{"formula": "amorphous As30Te26S24Se20", "xc": "r²SCAN with HSE06's shift", "remark": "a learned potential made the glass", "n(1550 nm)": 3.145}
{"formula": "50HfO2·39TiO2·11MgO glass", "xc": "DFT-r2SCAN", "remark": "a learned potential made the glass", "static k value": 20.7}
{"formula": "In17Ge22Te61 glass", "xc": "r²SCAN with HSE06's shift", "remark": "a learned potential made the glass", "n(1550 nm)": 4.312}
{"formula": "Si0.52Ba0.35Zr0.13O1.326N0.216 glass", "xc": "r²SCAN+rVV10", "remark": "a learned potential made the glass", "density ρ [g/cc]": 4.164, "Young modulus [GPa]": 63.6, "mean cation coordination number": 5.54, "bond length (mean) [angstrom]": 2.288, "energy of formation ΔE_f [eV atom⁻¹]": -2.94}
{"formula": "Si0.81Ca0.19O1.385N0.284 glass", "xc": "r²SCAN with HSE06's shift", "remark": "a learned potential made the glass", "theoretical optical band gap (Tauc) [eV]": 5.84, "n(633 nm)": 1.635}
{"formula": "amorphous Zr80Mg12Sr8 oxynitride with 6% N", "xc": "r²SCAN with HSE06's shift", "remark": "a learned potential made the glass", "theoretical optical band gap (Tauc) [eV]": 4.16, "n(633 nm)": 2.177}
{"formula": "36.5SnO2·32ZnO·21HfO2·10.5In2O3 glass", "xc": "DFT-r2SCAN", "remark": "a learned potential made the glass", "static k value": 17.6}
{"formula": "Al0.54La0.46O1.286N0.143 glass", "xc": "r²SCAN with HSE06's shift", "remark": "a learned potential made the glass", "theoretical optical band gap (Tauc) [eV]": 4.45, "n(633 nm)": 1.928}
{"formula": "amorphous Si62Ca29Ti9 oxide", "xc": "r²SCAN+rVV10", "remark": "a learned potential made the glass", "density ρ [g/cc]": 2.769, "Young modulus [GPa]": 66.8, "mean cation coordination number": 4.73, "bond length (mean) [angstrom]": 1.943, "energy of formation ΔE_f [eV atom⁻¹]": -3.13}
{"formula": "non-crystalline Fe48Co30B6P16", "xc": "DFT-r2SCAN", "remark": "a learned potential made the glass", "density ρ [g/cc]": 7.448, "mean coordination number (MCN)": 12.1, "bond length (mean) [angstrom]": 2.505, "energy of formation ΔE_f [eV atom⁻¹]": -0.0887}
{"formula": "Ga13Sb28Se59 glass", "xc": "DFT-r2SCAN", "remark": "a learned potential made the glass", "static k value": 24.3}
{"formula": "Si13Sb11Te76 glass", "xc": "DFT-HSE06", "remark": "a learned potential made the glass", "theoretical electronic band gap ignoring tail states [eV]": 1.41}
{"formula": "amorphous Hf51Sc49 oxide", "xc": "r²SCAN+rVV10", "remark": "a learned potential made the glass", "density ρ [g/cc]": 7.020, "Young modulus [GPa]": 147, "mean cation coordination number": 6.16, "bond length (mean) [angstrom]": 2.110, "energy of formation ΔE_f [eV atom⁻¹]": -3.77}
{"formula": "68.9ZrO2·11.1Al2O3·20SiO2 glass", "xc": "r²SCAN+rVV10", "remark": "a learned potential made the glass", "density ρ [g/cc]": 4.508, "Young modulus [GPa]": 119, "mean cation coordination number": 5.57, "bond length (mean) [angstrom]": 2.011, "energy of formation ΔE_f [eV atom⁻¹]": -3.43}
{"formula": "75SiO2·18.8P2O5·6.3Al2O3 glass", "xc": "r²SCAN+rVV10", "remark": "a learned potential made the glass", "density ρ [g/cc]": 2.311, "Young modulus [GPa]": 58.0, "mean cation coordination number": 4.03, "bond length (mean) [angstrom]": 1.610, "energy of formation ΔE_f [eV atom⁻¹]": -2.77}
{"formula": "amorphous Si oxynitride with 38% N", "xc": "DFT-r2SCAN", "remark": "a learned potential made the glass", "static k value": 5.99}